Computed values

- ordered Sn₀.₈₇₅Ge₀.₁₂₅O₂ in Immm, orthorhombic, pair: Ge Sn: PET-MAD, in a cluster expansion on structures that the potential relaxed and DFT didn't share of antisites at 1000 K by a learned potential's cluster expansion 87.5 %, ordering energy by a learned potential's cluster expansion -2 meV per atom
- Sc₂ZrN₃ in Immm, orthorhombic, pair: Sc Zr: PET-MAD, in a cluster expansion on structures that the potential relaxed and DFT didn't share of antisites at 1000 K by a learned potential's cluster expansion 66.7 %, ordering energy by a learned potential's cluster expansion 3 meV per atom
- TiTa₃ in Fm3̄m, cubic: PET-OMATPES, in a cluster expansion on structures that the potential relaxed and DFT didn't share of antisites at 1000 K by a learned potential's cluster expansion 75 %, ordering energy by a learned potential's cluster expansion -16 meV per atom
- CdZnGe2P4 in I-4, pair: Cd Zn: PET-MAD, in a cluster expansion on structures that the potential relaxed and DFT didn't share of antisites at 1000 K by a learned potential's cluster expansion 50 %, ordering energy by a learned potential's cluster expansion -2 meV per atom